Computed values

amorphous InGaZnO4 of low density (4.75 g/cm³), O atom (bonded to 1 In and 2 Zn; 3.31 Å from the defect) at an O vacancy (charge +2; the missing O was bonded to 1 In and 2 Zn; nearest metals In at 2.3 Å, Zn at 2.5 Å, Zn at 2.8 Å, Ga at 3.2 Å and Ga at 3.4 Å) by DFT-r2SCAN (remark: not checked against measurements; a learned potential made the glass; without the cell's charged background, about 0.2 eV higher per unit of positive charge; with the core hole its sign may differ) → initial-state O 1s core-level binding energy shift relative to the O average in the defect-free film -0.35 eV, O 1s binding energy shift without final-state effects, relative to the same atom in the absence of the defect 0.40 eV
Mo(CH₂CHCH₂)* + O* → Mo* + CH₂CH(CH₂)O* on Mo(111) by rev-vdW-DF2 (remark: this method puts whole depositions too far uphill) → Δ_rE for separately adsorbed species 1.53 eV